Computed values

## tetragonal BaIr2B2 (space group I4/mmm), O substitutional on B, 1-in-10 replacement
DFT (r2SCAN) results
substitution energy: -3.30 eV

## PtTe2 (space group P-3m1), Ge substituting for Pt, 1 in 9
rev-vdW-DF2 results
remark: doubtful: it includes the strain energy of another functional's geometry
substitution energy: 0.81 eV

## UO2F2, H substitutional on F in a sheet, 1-in-14 replacement
SevenNet-0 (machine-learned potential) results
substitution energy: 4.98 eV

## monoclinic K2CN2 (space group C2/m), Ba substitutional on K, 1-in-14 replacement
mBEEF results
remark: doubtful: it includes the strain energy of another functional's geometry
substitution energy: 1.20 eV

## modified-fluorite RuO2, Pd substitutional on Ru, 1-in-8 replacement
BEEF-vdW results
remark: doubtful: it includes the strain energy of another functional's geometry
substitution energy: 1.75 eV

## monoclinic Ga5AlAs5Sb (space group Cm), P substitutional on Sb, 1-in-4 replacement
r2SCAN-L results
remark: doubtful: it includes the strain energy of another functional's geometry
substitution energy: -0.68 eV

## tetragonal Cu2InMnSe4 (space group I-42m), Ni substitutional on Mn, 1-in-4 replacement
DFT-PBEsol results
substitution energy: 0.64 eV

## ScSbSe2Te (space group P1), As substituting for Te (next to 2 Sb and 1 Sc), 1 in 6
DFT (LDA) results
remark: doubtful: it includes the strain energy of another functional's geometry
substitution energy: 0.83 eV

## A15 Ta3Sn, Cd substitutional on Sn, 1-in-8 replacement
optB86b-vdW results
remark: doubtful: it includes the strain energy of another functional's geometry
substitution energy: 1.52 eV

## triclinic Hg3As2Cl2 (space group P-1), Br substitutional on Cl, 1-in-10 replacement
r2SCAN+D3(BJ) results
substitution energy: 0.18 eV

## trigonal Sc2In3Ga3N8 (space group P3m1), Si substitutional on Ga (site 1 of 3), 1-in-12 replacement
PET-MAD-S 1.6 (machine-learned potential) results
substitution energy: -1.06 eV

## SbS (space group P-3m1), As substituting for Sb (site 2 of 3), 1 in 24
optB88-vdW results
remark: doubtful: it includes the strain energy of another functional's geometry
substitution energy: 0.57 eV

## monoclinic Ir3PtCu4 (space group C2/m), Mn substitutional on Cu (next to 6 Cu and 6 Ir), 1-in-16 replacement
vdW-DF2 results
remark: doubtful: it includes the strain energy of another functional's geometry
substitution energy: -1.28 eV

## monoclinic LaAs5 (space group P21/m), Pb substitutional on As (5-fold site), 1-in-30 replacement
SG4 results
remark: doubtful: it includes the strain energy of another functional's geometry
substitution energy: 0.57 eV

## orthorhombic La2Pd3ZnSn4 (space group C222), Al substitutional on Sn (site 1 of 3), 1-in-12 replacement
hybrid DFT (HSE06) results
substitution energy: -0.36 eV

## skippenite (Bi2Se2Te), Na substitutional on Bi, 1-in-14 replacement
DFT (r2SCAN) results
remark: doubtful: it includes the strain energy of another functional's geometry
substitution energy: 0.11 eV